Calculated properties

We ran DFT-PBEsol on a (010) slab of Pb5CdS6 (space group C2/m, monoclinic) (18.5 Å film) and found that its electron affinity is 3.9 eV.
When a 2D sheet of V2Sn3S10 (space group C2/m, monoclinic) (1 layer) is calculated with HSE06+D3(BJ) (remark: doubtful: the cells may be in different spin or electronic states, so their differences needn't come from the stated change), the electron affinity is 6.2 eV.
We ran hybrid DFT (HSE06) on a (010) slab of InGa2Al2P5 (space group Cm, monoclinic) (3.9 Å film) and found that its electron affinity is 3.5 eV.
We ran DFT-PBEsol on a (001) slab of ScAgTe2 (space group P-421m, tetragonal) (13.7 Å film) and found that its electron affinity is 4.2 eV.
When a (11-20) slab of SrIn2SnO6 (space group R-3, rhombohedral) (11.1 Å film) is calculated with DFT-PBEsol, the electron affinity is 4.7 eV.
When a (11-20) slab of RbGeSbBr6 (space group P312, trigonal) (3.6 Å film) is calculated with hybrid DFT (HSE06), the electron affinity is 3.5 eV.
We ran DFT (LDA) on the (11-20) surface of SnGe3Se3Te (space group R3m) (10.1 Å film) and found that its electron affinity is 4.4 eV.
We ran DFT (LDA) on a 2D sheet of Mg2NiBr6 (space group C2/m, monoclinic) (2 layers) and found that its electron affinity is 6.0 eV.